Within r2SCAN+rVV10, Ba2ThSb2O (Immm) is found to have a magnetic moment of 0.00 μB per atom.
Within DFT (r2SCAN), Cu2AlTe3 (Imm2, no. 44) is found to have a shear modulus of 20 GPa and an E of 53 GPa.
Cu6Mg4TaAsO12 (C2/m) was studied in DFT (r2SCAN), where its ΔHf equals -1.88 eV per atom.
Within r2SCAN+rVV10, CdAs2O6 (P6_3/mcm, no. 193) is found to have a magnetic moment of 0.00 μB per atom.
Within DFT (r2SCAN), the point defect H_i in NiCu7 (Fm-3m, no. 225) is found to have a single-atom hydrogen binding energy in the host of -0.17 eV, an effective volume of one added hydrogen atom of 2.5 Å³ and a change in total magnetic moment of the cell on adding one H atom of 0.00 μB.
V3AuC2 (P63/mmc) was studied in DFT (r2SCAN), where its calculated band gap equals 0.00 eV.
AlSiS (R-3m, no. 166) was studied in hybrid DFT (HSE06), where its ΔHf equals -0.67 eV per atom.
VFe3B4 (P21/m) was studied in DFT (r2SCAN), where its crystallographic density Dx equals 6.47 g/cm3, its E_hull (compound itself excluded from the hull) equals 47 meV atom⁻¹, its cohesive energy Ec equals 5.83 eV per atom and its total DOS at the Fermi energy equals 0.42 per eV per atom.